Computed values

1. amorphous InGaZnO4 of low density (5.53 g/cm³), H atom (neighbours Ga at 1.63 Å (which has 3 O), Zn at 1.77 Å (4 O); nearest O at 2.59 and 2.61 Å) at an O vacancy holding one H (charge +1; as H on metal; the missing O was bonded to 1 In, 1 Ga and 1 Zn; nearest metals Ga at 1.7 Å, Zn at 2.0 Å, In at 2.3 Å, Ga at 2.8 Å and Ga at 3.3 Å): LAK on r²SCAN geometries (remark: such values missed their lab check, which had only other elements; a learned potential made the glass; includes a lasting rearrangement of the glass) quadrupole coupling C_Q of ²H 0.071 MHz, field-gradient asymmetry η 0.33